r2SCAN gives lead mercury fluoride (PbHgF₄) in I4₁/amd a net magnetic moment of 0.00 μB/atom.
r²SCAN+U+rVV10 gives iron niobium iodide (FeNbI₆) in P1 (remark: the magnetic order is undecided) a net magnetic moment of 0.38 μB/atom.